Simulation summary

Cd2Zn2SSe3 [Amm2] by DFT (PBEsol) (remark: without LO-TO splitting) → ω$_{max}$(Γ) 268 cm⁻¹
Ca4Cu4SbAs3 [I4mm] by PET-OMat-S (machine-learned potential) → atomic volume 20.6 Å3/atom
Ti2TaW3 [Cmmm] by EAM (force field) (remark: without LO-TO splitting) → ω$_{max}$(Γ) 278 cm⁻¹
Ag2VPO6 [C2/m], -2% biaxial strain in the (010) plane by DD-r²SCANH → calculated bandgap 3.61 eV